{"formula": "La3NiRh2InSn2", "sg": "Amm2", "xc": "r2SCAN meta-GGA", "field gradient Vzz (In) [×10²¹ V/m²]": -4.00, "field gradient's asymmetry (In)": 0.56, "quadrupole coupling size (In) [MHz]": 74.7, "highest NQR line (In) [MHz]": 12.1, "field gradient Vzz (Sn) [×10²¹ V/m²]": 8.75, "field gradient's asymmetry (Sn)": 0.61}
{"formula": "CoGaF5", "sg": "C2/c", "xc": "r2SCAN+U", "field gradient Vzz (Co) [×10²¹ V/m²]": 6.86, "field gradient's asymmetry (Co)": 0.85, "quadrupole coupling size (Co) [MHz]": 69.7, "highest NQR line (Co) [MHz]": 13.8, "field gradient Vzz (Ga) [×10²¹ V/m²]": 5.53, "field gradient's asymmetry (Ga)": 0.39}
{"formula": "barium bismuth magnesium oxide Ba₄Bi₃MgO₁₂", "sg": "Im3̄m", "xc": "r2SCAN meta-GGA", "field gradient Vzz (Ba) [×10²¹ V/m²]": -4.50, "field gradient's asymmetry (Ba)": 0.00, "quadrupole coupling size (Ba) [MHz]": 25.7, "highest NQR line (Ba) [MHz]": 12.8, "field gradient Vzz (Bi) [×10²¹ V/m²]": -28.8, "field gradient's asymmetry (Bi)": 0.00}
{"formula": "thallium strontium neptunium sulfide Tl₂SrNpS₄", "sg": "P2/m", "xc": "r2SCAN+rVV10", "field gradient Vzz (Sr) [×10²¹ V/m²]": 3.69, "field gradient's asymmetry (Sr)": 0.72, "quadrupole coupling size (Sr) [MHz]": 27.2, "highest NQR line (Sr) [MHz]": 4.34}
{"formula": "strontium palladium phosphide SrPd₂P₃", "sg": "P2₁/c", "xc": "r2SCAN meta-GGA", "field gradient Vzz (Sr) [×10²¹ V/m²]": -8.94, "field gradient's asymmetry (Sr)": 0.45, "quadrupole coupling size (Sr) [MHz]": 65.9, "highest NQR line (Sr) [MHz]": 10.8}
{"formula": "sodium thallium uranium bromide NaTlUBr₆", "sg": "P3̄1c", "xc": "r2SCAN+U", "field gradient Vzz (Br) [×10²¹ V/m²]": 9.74, "field gradient's asymmetry (Br)": 0.63, "quadrupole coupling size (Br) [MHz]": 72.7, "highest NQR line (Br) [MHz]": 38.7}
{"formula": "scandium platinum gallium silicide ScPtGaSi", "sg": "Cmc2₁", "xc": "r2SCAN meta-GGA", "field gradient Vzz (Sc) [×10²¹ V/m²]": 2.01, "field gradient's asymmetry (Sc)": 0.98, "quadrupole coupling size (Sc) [MHz]": 10.7, "highest NQR line (Sc) [MHz]": 2.06, "field gradient Vzz (Ga) [×10²¹ V/m²]": 2.56, "field gradient's asymmetry (Ga)": 0.53}
{"formula": "CaMgCu17", "sg": "R3m", "xc": "r2SCAN meta-GGA", "field gradient Vzz (Ca) [×10²¹ V/m²]": 1.30, "field gradient's asymmetry (Ca)": 0.00, "quadrupole coupling size (Ca) [MHz]": 1.28, "highest NQR line (Ca) [MHz]": 0.275, "field gradient Vzz (Mg) [×10²¹ V/m²]": 0.44, "field gradient's asymmetry (Mg)": 0.00}
{"formula": "La2SiO5", "sg": "P21/c", "xc": "r2SCAN meta-GGA", "field gradient Vzz (Si) [×10²¹ V/m²]": 2.60, "field gradient's asymmetry (Si)": 0.25}
{"formula": "calcium yttrium manganese oxide CaY₃Mn₄O₁₂", "sg": "Pm", "xc": "r2SCAN+U", "field gradient Vzz (Ca) [×10²¹ V/m²]": -2.36, "field gradient's asymmetry (Ca)": 0.11, "quadrupole coupling size (Ca) [MHz]": 2.33, "highest NQR line (Ca) [MHz]": 0.498}
{"formula": "ZnRaPH", "sg": "P3m1", "xc": "r2SCAN meta-GGA", "field gradient Vzz (P) [×10²¹ V/m²]": -5.33, "field gradient's asymmetry (P)": 0.00, "field gradient Vzz (H) [×10²¹ V/m²]": 0.34, "field gradient's asymmetry (H)": 0.00, "quadrupole coupling size (H) [MHz]": 0.024, "highest NQR line (H) [MHz]": 0.018}
{"formula": "RbCO₂N₄", "sg": "C2/c", "xc": "r2SCAN meta-GGA", "field gradient Vzz (C) [×10²¹ V/m²]": 1.76, "field gradient's asymmetry (C)": 0.22}
{"formula": "barium zirconium chloride BaZrCl₆", "sg": "C2/c", "xc": "r2SCAN+rVV10", "field gradient Vzz (Ba) [×10²¹ V/m²]": 5.77, "field gradient's asymmetry (Ba)": 0.05, "quadrupole coupling size (Ba) [MHz]": 32.9, "highest NQR line (Ba) [MHz]": 16.5, "field gradient Vzz (Zr) [×10²¹ V/m²]": -3.81, "field gradient's asymmetry (Zr)": 0.20}
{"formula": "lanthanum rhodium hydride La₂Rh₂H₅", "sg": "Imma", "xc": "r2SCAN meta-GGA", "field gradient Vzz (La) [×10²¹ V/m²]": -0.51, "field gradient's asymmetry (La)": 0.53, "quadrupole coupling size (La) [MHz]": 2.53, "highest NQR line (La) [MHz]": 0.527}
{"formula": "cementite-type Pd₃P", "xc": "r2SCAN meta-GGA", "field gradient Vzz (P) [×10²¹ V/m²]": -1.70, "field gradient's asymmetry (P)": 0.29}
{"formula": "intermetallic AgAu", "sg": "Pmmn", "xc": "r2SCAN meta-GGA", "field gradient Vzz (Ag) [×10²¹ V/m²]": -2.83, "field gradient's asymmetry (Ag)": 0.55}
{"formula": "BaGe₂F₆", "sg": "C2/c", "xc": "r2SCAN meta-GGA", "field gradient Vzz (Ba) [×10²¹ V/m²]": 9.45, "field gradient's asymmetry (Ba)": 0.47, "quadrupole coupling size (Ba) [MHz]": 53.9, "highest NQR line (Ba) [MHz]": 27.9, "field gradient Vzz (Ge) [×10²¹ V/m²]": -19.5, "field gradient's asymmetry (Ge)": 0.24}
{"formula": "intermetallic Sc₃MnRu₄", "sg": "P4/mmm", "xc": "r2SCAN meta-GGA", "field gradient Vzz (Mn) [×10²¹ V/m²]": -0.76, "field gradient's asymmetry (Mn)": 0.47, "quadrupole coupling size (Mn) [MHz]": 6.09, "highest NQR line (Mn) [MHz]": 1.76}
{"formula": "C₁₁H₅AuCl₂F₅N", "sg": "P1̄", "xc": "r2SCAN+rVV10", "field gradient Vzz (N) [×10²¹ V/m²]": -3.46, "field gradient's asymmetry (N)": 0.03, "quadrupole coupling size (N) [MHz]": 1.71, "highest NQR line (N) [MHz]": 1.30}
{"formula": "barium palladium aluminum phosphide Ba₂Pd₆AlP", "sg": "R3̄m", "xc": "r2SCAN meta-GGA", "field gradient Vzz (Ba) [×10²¹ V/m²]": -4.35, "field gradient's asymmetry (Ba)": 0.00, "quadrupole coupling size (Ba) [MHz]": 24.8, "highest NQR line (Ba) [MHz]": 12.4, "field gradient Vzz (Al) [×10²¹ V/m²]": -5.67, "field gradient's asymmetry (Al)": 0.00}
{"formula": "platinum gallium phosphide Pt₅GaP", "sg": "P4/mmm", "xc": "r2SCAN meta-GGA", "field gradient Vzz (Ga) [×10²¹ V/m²]": 0.79, "field gradient's asymmetry (Ga)": 0.00, "quadrupole coupling size (Ga) [MHz]": 3.26, "highest NQR line (Ga) [MHz]": 1.63, "field gradient Vzz (P) [×10²¹ V/m²]": 0.96, "field gradient's asymmetry (P)": 0.00}
{"formula": "NpIBr3", "sg": "Pmma", "xc": "r2SCAN+rVV10", "field gradient Vzz (I) [×10²¹ V/m²]": 20.5, "field gradient's asymmetry (I)": 0.13, "quadrupole coupling size (I) [MHz]": 342, "highest NQR line (I) [MHz]": 102}
{"formula": "La4Ni2Au5", "sg": "P2/m", "xc": "r2SCAN meta-GGA", "field gradient Vzz (Ni) [×10²¹ V/m²]": 6.20, "field gradient's asymmetry (Ni)": 0.57, "quadrupole coupling size (Ni) [MHz]": 24.3, "highest NQR line (Ni) [MHz]": 12.8}
{"formula": "intermetallic BaPdAuAl₂", "sg": "P4/nmm", "xc": "r2SCAN meta-GGA", "field gradient Vzz (Ba) [×10²¹ V/m²]": 0.36, "field gradient's asymmetry (Ba)": 0.00, "quadrupole coupling size (Ba) [MHz]": 2.06, "highest NQR line (Ba) [MHz]": 1.03, "field gradient Vzz (Pd) [×10²¹ V/m²]": 10.5, "field gradient's asymmetry (Pd)": 0.00}
{"formula": "Mo₃Se₃I", "sg": "R3̄", "xc": "r2SCAN meta-GGA", "field gradient Vzz (I) [×10²¹ V/m²]": 21.8, "field gradient's asymmetry (I)": 0.00, "quadrupole coupling size (I) [MHz]": 363, "highest NQR line (I) [MHz]": 109}
{"formula": "intermetallic CaY₂Ni₄In₂", "sg": "C2/m", "xc": "r2SCAN meta-GGA", "field gradient Vzz (Ca) [×10²¹ V/m²]": -2.78, "field gradient's asymmetry (Ca)": 0.17, "quadrupole coupling size (Ca) [MHz]": 2.74, "highest NQR line (Ca) [MHz]": 0.585, "field gradient Vzz (Y) [×10²¹ V/m²]": -4.73, "field gradient's asymmetry (Y)": 0.92}
{"formula": "intermetallic AgIn₂Ga₂", "sg": "P4/mbm", "xc": "r2SCAN meta-GGA", "field gradient Vzz (Ga) [×10²¹ V/m²]": 2.95, "field gradient's asymmetry (Ga)": 0.28, "quadrupole coupling size (Ga) [MHz]": 12.2, "highest NQR line (Ga) [MHz]": 6.18}
{"formula": "RbK2Cu2Cl6", "sg": "C2/m", "xc": "r2SCAN+U+rVV10", "field gradient Vzz (Rb) [×10²¹ V/m²]": -3.04, "field gradient's asymmetry (Rb)": 0.77, "quadrupole coupling size (Rb) [MHz]": 9.80, "highest NQR line (Rb) [MHz]": 5.37, "field gradient Vzz (K) [×10²¹ V/m²]": -0.53, "field gradient's asymmetry (K)": 0.51}
{"formula": "In₂AsP", "sg": "P4̄m2", "xc": "r2SCAN+rVV10", "field gradient Vzz (In) [×10²¹ V/m²]": -0.75, "field gradient's asymmetry (In)": 0.81, "quadrupole coupling size (In) [MHz]": 14.0, "highest NQR line (In) [MHz]": 2.21, "field gradient Vzz (As) [×10²¹ V/m²]": 1.33, "field gradient's asymmetry (As)": 0.00}
{"formula": "barium magnesium tin germanide Ba₂Mg₄Sn₃Ge", "sg": "P4̄m2", "xc": "r2SCAN meta-GGA", "field gradient Vzz (Ba) [×10²¹ V/m²]": 2.73, "field gradient's asymmetry (Ba)": 0.26, "quadrupole coupling size (Ba) [MHz]": 15.6, "highest NQR line (Ba) [MHz]": 7.88, "field gradient Vzz (Ge) [×10²¹ V/m²]": -17.0, "field gradient's asymmetry (Ge)": 0.00}
{"formula": "BaRh2Ga3", "sg": "Cmcm", "xc": "r2SCAN meta-GGA", "field gradient Vzz (Ba) [×10²¹ V/m²]": -12.4, "field gradient's asymmetry (Ba)": 0.81, "quadrupole coupling size (Ba) [MHz]": 70.9, "highest NQR line (Ba) [MHz]": 39.2, "field gradient Vzz (Rh) [×10²¹ V/m²]": -7.41, "field gradient's asymmetry (Rh)": 0.35}
{"formula": "silver copper sulfide AgCuS", "sg": "Fddd", "xc": "r2SCAN meta-GGA", "field gradient Vzz (S) [×10²¹ V/m²]": 4.31, "field gradient's asymmetry (S)": 0.31, "quadrupole coupling size (S) [MHz]": 7.24, "highest NQR line (S) [MHz]": 3.68}